DFT (r2SCAN) gives a boron interstitial (B_i) in tetragonal iridium dioxide (space group P4_2/mnm, No. 136) (most stable position, B coordination: 4 O) a B Bader charge of 2.39 e and a QTAIM atomic basin volume of B of 1.2 Å³.
HISS gives a V_O–2H complex near the interface of SiO2 on the polar GaN faces (1.4 Å into amorphous SiO2 from interface 2 (N face, (000-1), of GaN)) (remark: one site in one model; includes a wider rearrangement of the stack; the passivant doesn't stay bonded at the defect; a nearby site is lower; a lower state of another sort isn't counted; not checked against measurements) a dissociation energy into 2 free H atoms, Fermi level at the VBM of GaN of 7.28 eV.
RPBE on r²SCAN geometries predicts that antimony diffusing by the vacancy mechanism in cubic hafnium mononitride (space group Fm-3m, No. 225) (substituting for Hf, as a complex with a vacant Hf site) (remark: the same calculation in r2SCAN missed its lab check) has a Q at fixed vacancy concentration of 3.80 eV.
r²SCAN on HSE06 geometries predicts that the complex formed by a carbon-on-silicon antisite and a carbon-on-silicon antisite (C_Si–C_Si) in zinc-blende carborundum (3C structure, spin-1/2 center with net charge +1 and roughly Cs symmetry) has a sum of C atomic spin populations of 0.95 electrons and a sum of Si atomic spin populations of 0.05 electrons.
DFT (r2SCAN) predicts that an O atom (bonded to 1 In and 3 Ga; 3.38 Å from the defect) at an O vacancy holding two H (charge 0; as two H on metals; the missing O was bonded to 3 In and 1 Ga; nearest metals In at 1.9 Å, In at 2.1 Å, Ga at 2.4 Å, In at 2.5 Å and In at 3.9 Å) in a-InGaO (In:Ga = 1:1) (remark: not checked against measurements; a learned potential made the glass; with the core hole its sign may differ) has a ΔEB(O 1s, initial state) with respect to the pristine-film O average of -0.17 eV and a ΔEB(O 1s, initial state) with respect to the same site in the defect-free cell of 0.08 eV.
DFT (PBEsol) gives the band of the symmetric Ta-C stretch of CH bonded to two C and two Ta (the lower in wavenumber of 2 such; 2 modes per cell) at the reacting site after the step RuCp2 → Ru(C5H5)* + C5H5* on clean (110) surface of tantalum (cell area 1.2 nm²) (remark: such values missed their lab check in r2SCAN+rVV10; the product may have lower forms) a mean harmonic wavenumber weighted by IR intensity of 334 cm-1.
DD-RSH-CAM gives a palladium interstitial (Pd_i) in monoclinic Al7BN8 (space group Cm, No. 8) (chemically ordered alloy) (remark: a lower state may be missing; this method missed its lab check on levels) a zero-phonon line energy E_ZPL for capture of an electron by the defect with charge +1 of 3.80 eV, a structural relaxation energy after a defect of charge +1 captures an electron of 0.85 eV, a mean phonon energy ħω for electron capture at q = +1 of 90 meV, a Huang–Rhys factor S (lower bound, electron capture, q = +1) of 9.4, a classical activation energy for non-radiative electron capture by a centre of charge +1 of 2.58 eV and a luminescence band maximum for radiative capture of an electron by the defect with charge +1 of 2.96 eV.
DFT (PBEsol) gives Cu_i migration along the (0001) twin boundary of WC-structure TaN (remark: not checked against measurements; a path might leave an antisite behind) a migration barrier along the easiest direction, referenced to bulk of -0.09 eV and a migration barrier in the easiest direction minus the bulk's, plus the segregation energy of -0.14 eV.